NbMoS4 [Cm]
functional: r2SCAN
remark: doubtful: it includes the strain energy of another functional's geometry
formation energy: -1.08 eV per atom

Sn₂Si₃CGe₄ [Imm2], (0 1 0)-oriented surface, d_slab = 4.0 Å
functional: r2SCAN
remark: doubtful: it includes the strain energy of another functional's geometry
surface energy: 0.87 J/m²

SnPtS2Se2 [Pm], sheet, 2 layers
functional: HSE06@PBE
remark: doubtful
electron affinity: 4.34 eV

W₄SeTe₇ [Pm]
functional: PBE+D3(BJ)
volume: 24.0 Å³ per atom